| formula | symmetry | case | method | remark | result |
|---|---|---|---|---|---|
| orthorhombic In₄IrCa | Pmma | r2SCAN structure, axes b < c < a | LAK | - | ballistic conductance per area (across the (111) plane) 0.284 ×10¹⁵ S/m² |
| TiPdGe | Pnma | r2SCAN structure, axes b < a < c | r2SCAN+SOC | its Fermi surface is small, so slight doping could change this greatly | ballistic conductance per area (across the (111) plane) 0.0490 ×10¹⁵ S/m² |
| hexagonal Sn₄Zr₅ | P6₃/mcm | r2SCAN structure | LAK | - | ballistic conductance per area (across the (0001) plane) 0.407 ×10¹⁵ S/m²; ballistic conductance per area (across the (10-10) plane) 0.249 ×10¹⁵ S/m²; ballistic conductance per area (across the (11-20) plane) 0.252 ×10¹⁵ S/m²; ballistic conductance per area (across the (10-11) plane) 0.370 ×10¹⁵ S/m² |
| orthorhombic Ga₂NiCa | Cmcm | r2SCAN structure, axes a < c < b | r2SCAN+SOC | - | ballistic conductance per area (across the (001) plane) 0.673 ×10¹⁵ S/m²; ballistic conductance per area (across the (100) plane) 0.610 ×10¹⁵ S/m²; ballistic conductance per area (across the (010) plane) 0.416 ×10¹⁵ S/m²; ballistic conductance per area (across the (110) plane) 0.596 ×10¹⁵ S/m²; ballistic conductance per area (across the (101) plane) 0.626 ×10¹⁵ S/m²; ballistic conductance per area (across the (011) plane) 0.629 ×10¹⁵ S/m² |
| B33 AlZr | - | - | DFT-r2SCAN | not checked against measurements | ballistic conductance per area (across the (001) plane) 0.411 ×10¹⁵ S/m²; ballistic conductance per area (across the (100) plane) 0.813 ×10¹⁵ S/m²; ballistic conductance per area (across the (010) plane) 0.402 ×10¹⁵ S/m²; ballistic conductance per area (across the (110) plane) 0.789 ×10¹⁵ S/m²; ballistic conductance per area (across the (101) plane) 0.712 ×10¹⁵ S/m²; ballistic conductance per area (across the (011) plane) 0.411 ×10¹⁵ S/m² |
| cubic Cu₄MgY | F4̄3m | r2SCAN structure | DFT-HSE06 | - | ballistic conductance per area (across the (001) plane) 0.535 ×10¹⁵ S/m²; ballistic conductance per area (across the (110) plane) 0.592 ×10¹⁵ S/m²; ballistic conductance per area (across the (111) plane) 0.600 ×10¹⁵ S/m² |
| orthorhombic AgPd₂Ca₂ | Immm | r2SCAN structure, axes a < b < c | DFT-r2SCAN | - | ballistic conductance per area (across the (001) plane) 0.347 ×10¹⁵ S/m²; ballistic conductance per area (across the (100) plane) 0.439 ×10¹⁵ S/m²; ballistic conductance per area (across the (010) plane) 0.463 ×10¹⁵ S/m²; ballistic conductance per area (across the (110) plane) 0.459 ×10¹⁵ S/m²; ballistic conductance per area (across the (101) plane) 0.449 ×10¹⁵ S/m²; ballistic conductance per area (across the (011) plane) 0.439 ×10¹⁵ S/m² |
| tetragonal AlHf₂ | I4/mcm | r2SCAN structure | DFT-PBEsol | - | ballistic conductance per area (across the (001) plane) 0.704 ×10¹⁵ S/m²; ballistic conductance per area (across the (100) plane) 0.473 ×10¹⁵ S/m²; ballistic conductance per area (across the (110) plane) 0.480 ×10¹⁵ S/m²; ballistic conductance per area (across the (101) plane) 0.662 ×10¹⁵ S/m²; ballistic conductance per area (across the (111) plane) 0.623 ×10¹⁵ S/m² |
| D022-TiGa3 | I4/mmm | r2SCAN structure | DFT-PBEsol | - | ballistic conductance per area (across the (001) plane) 0.489 ×10¹⁵ S/m²; ballistic conductance per area (across the (100) plane) 0.548 ×10¹⁵ S/m²; ballistic conductance per area (across the (110) plane) 0.497 ×10¹⁵ S/m²; ballistic conductance per area (across the (101) plane) 0.548 ×10¹⁵ S/m²; ballistic conductance per area (across the (111) plane) 0.502 ×10¹⁵ S/m² |
| orthorhombic In₂Ir | Fddd | r2SCAN structure, axes a < b < c | DFT-r2SCAN | - | ballistic conductance per area (across the (001) plane) 0.487 ×10¹⁵ S/m²; ballistic conductance per area (across the (100) plane) 0.595 ×10¹⁵ S/m²; ballistic conductance per area (across the (010) plane) 0.492 ×10¹⁵ S/m²; ballistic conductance per area (across the (110) plane) 0.560 ×10¹⁵ S/m²; ballistic conductance per area (across the (101) plane) 0.587 ×10¹⁵ S/m²; ballistic conductance per area (across the (011) plane) 0.493 ×10¹⁵ S/m² |
| tetragonal divanadium hydride | I4₁/amd | r2SCAN structure | DFT-PBEsol | - | ballistic conductance per area (across the (001) plane) 0.795 ×10¹⁵ S/m²; ballistic conductance per area (across the (100) plane) 1.10 ×10¹⁵ S/m²; ballistic conductance per area (across the (110) plane) 1.04 ×10¹⁵ S/m²; ballistic conductance per area (across the (101) plane) 0.960 ×10¹⁵ S/m²; ballistic conductance per area (across the (111) plane) 0.994 ×10¹⁵ S/m² |
| Li | Im-3m | - | RPBE | not checked against measurements | ballistic conductance per area (across the (001) plane) 0.774 ×10¹⁵ S/m²; ballistic conductance per area (across the (110) plane) 0.768 ×10¹⁵ S/m²; ballistic conductance per area (across the (111) plane) 0.792 ×10¹⁵ S/m²; ballistic conductance per area (mean over all planes) 0.775 ×10¹⁵ S/m² |
| CsCl-type RhMg | Pm3̄m | r2SCAN structure | r2SCAN+SOC | - | ballistic conductance per area (across the (001) plane) 0.955 ×10¹⁵ S/m²; ballistic conductance per area (across the (110) plane) 0.960 ×10¹⁵ S/m²; ballistic conductance per area (across the (111) plane) 0.992 ×10¹⁵ S/m² |
| LuRu3B2 | P6/mmm | - | RPBE | not checked against measurements; the lattice has imaginary phonons at 295 K in one or more functionals | ballistic conductance per area (across the (0001) plane) 0.767 ×10¹⁵ S/m²; ballistic conductance per area (across the (10-10) plane) 0.560 ×10¹⁵ S/m²; ballistic conductance per area (across the (11-20) plane) 0.559 ×10¹⁵ S/m²; ballistic conductance per area (across the (10-11) plane) 0.729 ×10¹⁵ S/m²; ballistic conductance per area (mean over all planes) 0.653 ×10¹⁵ S/m² |
| B2 ScAg | Pm-3m | r2SCAN structure | DFT-PBEsol | - | ballistic conductance per area (across the (001) plane) 0.658 ×10¹⁵ S/m²; ballistic conductance per area (across the (110) plane) 0.730 ×10¹⁵ S/m²; ballistic conductance per area (across the (111) plane) 0.760 ×10¹⁵ S/m² |
| rhombohedral Mo₆LiS₈ | R3̄ | r2SCAN structure | DFT-PBEsol | - | ballistic conductance per area (across the (0001) plane) 0.255 ×10¹⁵ S/m²; ballistic conductance per area (across the (10-10) plane) 0.214 ×10¹⁵ S/m²; ballistic conductance per area (across the (11-20) plane) 0.212 ×10¹⁵ S/m²; ballistic conductance per area (across the (10-11) plane) 0.224 ×10¹⁵ S/m² |
| orthorhombic RuScSi | - | - | DFT-PBEsol | not checked against measurements | ballistic conductance per area (across the (001) plane) 0.542 ×10¹⁵ S/m²; ballistic conductance per area (across the (100) plane) 0.404 ×10¹⁵ S/m²; ballistic conductance per area (across the (010) plane) 0.672 ×10¹⁵ S/m²; ballistic conductance per area (across the (110) plane) 0.607 ×10¹⁵ S/m²; ballistic conductance per area (across the (101) plane) 0.489 ×10¹⁵ S/m²; ballistic conductance per area (across the (011) plane) 0.654 ×10¹⁵ S/m² |
| NaLi5Sn4 | R3m | r2SCAN structure | DFT-PBEsol | - | ballistic conductance per area (across the (0001) plane) 0.194 ×10¹⁵ S/m²; ballistic conductance per area (across the (10-10) plane) 0.206 ×10¹⁵ S/m²; ballistic conductance per area (across the (11-20) plane) 0.210 ×10¹⁵ S/m²; ballistic conductance per area (across the (10-11) plane) 0.205 ×10¹⁵ S/m² |
| β-Pd₂As | - | r2SCAN structure | LAK | - | ballistic conductance per area (across the (0001) plane) 0.497 ×10¹⁵ S/m²; ballistic conductance per area (across the (10-10) plane) 0.524 ×10¹⁵ S/m²; ballistic conductance per area (across the (11-20) plane) 0.532 ×10¹⁵ S/m²; ballistic conductance per area (across the (10-11) plane) 0.498 ×10¹⁵ S/m² |
| hexagonal Ru₇B₃ | P6₃mc | r2SCAN structure | r2SCAN+SOC | - | ballistic conductance per area (across the (0001) plane) 0.535 ×10¹⁵ S/m²; ballistic conductance per area (across the (10-10) plane) 0.440 ×10¹⁵ S/m²; ballistic conductance per area (across the (11-20) plane) 0.441 ×10¹⁵ S/m²; ballistic conductance per area (across the (10-11) plane) 0.526 ×10¹⁵ S/m² |
| orthorhombic Ni₃Mo | Pmmn | with the a axis shorter than b | r2SCAN+SOC | not checked against measurements | ballistic conductance per area (across the (001) plane) 0.387 ×10¹⁵ S/m²; ballistic conductance per area (across the (100) plane) 0.458 ×10¹⁵ S/m²; ballistic conductance per area (across the (010) plane) 1.17 ×10¹⁵ S/m²; ballistic conductance per area (across the (110) plane) 0.809 ×10¹⁵ S/m²; ballistic conductance per area (across the (101) plane) 0.451 ×10¹⁵ S/m²; ballistic conductance per area (across the (011) plane) 0.811 ×10¹⁵ S/m² |
| orthorhombic NiMo₃B₃ | Cmcm | r2SCAN structure, axes a < b < c | DFT-HSE06 | - | ballistic conductance per area (across the (001) plane) 0.473 ×10¹⁵ S/m²; ballistic conductance per area (across the (100) plane) 0.469 ×10¹⁵ S/m²; ballistic conductance per area (across the (010) plane) 0.515 ×10¹⁵ S/m²; ballistic conductance per area (across the (110) plane) 0.486 ×10¹⁵ S/m²; ballistic conductance per area (across the (101) plane) 0.474 ×10¹⁵ S/m²; ballistic conductance per area (across the (011) plane) 0.524 ×10¹⁵ S/m² |
| orthorhombic OsYB₂ | Pnma | r2SCAN structure, axes b < a < c | LAK | - | ballistic conductance per area (across the (001) plane) 0.199 ×10¹⁵ S/m²; ballistic conductance per area (across the (100) plane) 0.244 ×10¹⁵ S/m²; ballistic conductance per area (across the (010) plane) 0.210 ×10¹⁵ S/m²; ballistic conductance per area (across the (110) plane) 0.225 ×10¹⁵ S/m²; ballistic conductance per area (across the (101) plane) 0.212 ×10¹⁵ S/m²; ballistic conductance per area (across the (011) plane) 0.208 ×10¹⁵ S/m² |
| orthorhombic Nb₂B₃ | Cmcm | - | r2SCAN+SOC | not checked against measurements | ballistic conductance per area (across the (111) plane) 0.727 ×10¹⁵ S/m²; ballistic conductance per area (mean over all planes) 0.691 ×10¹⁵ S/m² |
| hexagonal Li₂Sb | P6̄2c | r2SCAN structure | DFT-PBEsol | - | ballistic conductance per area (across the (0001) plane) 0.294 ×10¹⁵ S/m²; ballistic conductance per area (across the (10-10) plane) 0.0464 ×10¹⁵ S/m²; ballistic conductance per area (across the (11-20) plane) 0.0474 ×10¹⁵ S/m²; ballistic conductance per area (across the (10-11) plane) 0.219 ×10¹⁵ S/m² |
| ScRh3 | Pm-3m | r2SCAN structure | r2SCAN+SOC | - | ballistic conductance per area (across the (001) plane) 1.02 ×10¹⁵ S/m²; ballistic conductance per area (across the (110) plane) 0.965 ×10¹⁵ S/m²; ballistic conductance per area (across the (111) plane) 0.975 ×10¹⁵ S/m² |
| YRhSi | Pnma | r2SCAN structure, axes b < a < c | DFT-r2SCAN | - | ballistic conductance per area (across the (001) plane) 0.270 ×10¹⁵ S/m²; ballistic conductance per area (across the (100) plane) 0.283 ×10¹⁵ S/m²; ballistic conductance per area (across the (010) plane) 0.407 ×10¹⁵ S/m²; ballistic conductance per area (across the (110) plane) 0.385 ×10¹⁵ S/m²; ballistic conductance per area (across the (101) plane) 0.294 ×10¹⁵ S/m²; ballistic conductance per area (across the (011) plane) 0.400 ×10¹⁵ S/m² |
| orthorhombic AuCa | Cmcm | r2SCAN structure, axes a < c < b | DFT-HSE06 | - | ballistic conductance per area (across the (111) plane) 0.544 ×10¹⁵ S/m² |
| tetragonal Ag₂BaAs₂ | I4/mmm | r2SCAN structure | LAK | - | ballistic conductance per area (across the (001) plane) 0.175 ×10¹⁵ S/m²; ballistic conductance per area (across the (100) plane) 0.113 ×10¹⁵ S/m²; ballistic conductance per area (across the (110) plane) 0.122 ×10¹⁵ S/m²; ballistic conductance per area (across the (101) plane) 0.122 ×10¹⁵ S/m²; ballistic conductance per area (across the (111) plane) 0.125 ×10¹⁵ S/m² |
| hexagonal Rh₆SrAs₄ | P6̄m2 | r2SCAN structure | DFT-PBEsol | - | ballistic conductance per area (across the (0001) plane) 0.400 ×10¹⁵ S/m²; ballistic conductance per area (across the (10-10) plane) 0.384 ×10¹⁵ S/m²; ballistic conductance per area (across the (11-20) plane) 0.395 ×10¹⁵ S/m²; ballistic conductance per area (across the (10-11) plane) 0.393 ×10¹⁵ S/m² |
| orthorhombic tungsten digermanide | Pnma | r2SCAN structure, axes b < a < c | r2SCAN+SOC | - | ballistic conductance per area (across the (111) plane) 0.0962 ×10¹⁵ S/m² |
| TaNi2 | I4/mmm | r2SCAN structure | DFT-PBEsol | the lattice has imaginary phonons at 295 K in one or more functionals | ballistic conductance per area (across the (001) plane) 0.516 ×10¹⁵ S/m²; ballistic conductance per area (across the (100) plane) 0.572 ×10¹⁵ S/m²; ballistic conductance per area (across the (110) plane) 0.627 ×10¹⁵ S/m²; ballistic conductance per area (across the (101) plane) 0.570 ×10¹⁵ S/m²; ballistic conductance per area (across the (111) plane) 0.620 ×10¹⁵ S/m² |